Calculated properties

- hexagonal In2TeSeH2 (P-6m2): r2SCAN mean density of states in a window of roughly ±0.2 eV centred on EF 0.340 states/eV per atom
- rhombohedral HgZrF6 (R-3): PBEsol εs 8
- monoclinic ScGe2SbSe5 (Cm): optB88-vdW formation energy per atom -0.7 eV atom⁻¹
- cubic BaSrZnAg (F-43m): MS-PBEl formation energy per atom -0.2 eV atom⁻¹
- wurtzite BeO (P63mc), +2% biaxial strain in the (10-10) plane: PBEsol strain energy per atom 7.812 meV/atom, ⟨σ∥⟩ (tension positive) 9.221 GPa
- orthorhombic VWCuPt (Pmmm): revTPSS formation energy per atom -0.1 eV atom⁻¹
- Y2MnV3Al4C2 (Fmmm): r2SCAN (remark: not the ground state) cell volume per atom 16 Å³ per atom
- trigonal BS (P-3m1): LDA ΔE relative to R3m -1.38 meV/atom